With r2SCAN, we obtain for Ge4SnSiN8 (space group R3m) an orientationally averaged electronic relative permittivity ε$_{r}$,∞ of 6.484. With PBE, we obtain for a neutral S-on-Pt antisite in a sheet of HfZrPtS6 (36-atom cell, from the pure elements) a defect formation enthalpy ΔH$_{f}$ of 2.13 eV.